DFT results

Sn2SO3 [R-3m] was studied in MN15 (remark: doubtful: it includes the strain energy of another functional's geometry), where its energy relative to the composition-weighted average of SnS₂ and SnO₂ in their Fd-3m forms equals -14.58 meV/atom.
Within DFT-r2SCAN, a neutral Sb vacancy in SrPtSb [P-6m2] (24-atom cell, from the pure elements) is found to have a ΔE_f of 3.2 eV.
Within BEEF-vdW, In replacing Al (In_Al) in Sc₉ZrAl₂ [P4/mmm] (sublattice concentration 1/4) is found to have an average DOS within approximately ±0.4 eV of the Fermi level of 1.352 states/eV per atom.
Within DFT-r2SCAN, a (110)-oriented Sc₅ZrIn₄ surface [P4/mmm] (9.3 Å slab) is found to have a work function φ of 3.7 eV.
A neutral vacancy on the N sublattice (V_N) in LaRuNAs [P4/nmm] (relative to the pure elements, supercell of 32 atoms) was studied in PET-OMAD-S (machine-learned potential), where its ΔE_f equals 0.3 eV.
The (110) surface of Fe4GaAl5 [P4/mmm] (4.1 Å film) was studied in DFT-PBEsol, where its average DOS within approximately ±0.2 eV of the Fermi level equals 0.685 states/eV per atom, its spin polarization P close to the Fermi level equals -44.87 % and its largest atomic spin magnetic moment equals 2.186 Bohr magnetons.
Within DFT-PBEsol, Hf substituting for Ta in TaCoSi [Pnma] (1 in 8) is found to have a substitutional energy of -0.3 eV.
A sheet of GeSbTe [Pnna] (2 layers) was studied in rev-vdW-DF2, where its conduction-band effective mass equals 0.33 m_e.
a (101)-oriented BaNiAuP surface [P4/nmm] (7.3 Å slab) was studied in GAM (remark: doubtful), where its average DOS within approximately ±0.2 eV of the Fermi level equals 0.738 states/eV per atom.
Within DFT-r2SCAN, MgCdHg₈S₈Se₂ [C2] is found to have an E_form of -0.4 eV atom⁻¹.
Cl replacing S (Cl_S) (site 3 of 5) in a sheet of Hf₂Zr₂S₅Te₃ (sublattice concentration 1/15) was studied in DFT-HSE06, where its average DOS within approximately ±0.4 eV of the Fermi level equals 0.155 states/eV per atom.
Within SOGGA, Sr2Au2Al [Fdd2] is found to have an average DOS within approximately ±0.4 eV of the Fermi level of 0.577 states/eV per atom.
Within DFT-r2SCAN, CeSnS₄ [P4/mmm] is found to have an average volume per atom of 23 A^3/atom.
Zr₂MoW₃O₁₆ [P1] was studied in DFT-PBEsol, where its conduction-band effective mass equals 1.34 m_e.
Within DFT (LDA), CdMn₂Br₆ [C2/m] is found to have a largest atomic spin magnetic moment of 4.327 Bohr magnetons.
Within DFT-PBEsol, the neutral B interstitial (Bᵢ) in YbSi₃ [I4/mmm] (Yb-rich limit, 64-atom supercell) is found to have a ΔE_f of 1.6 eV.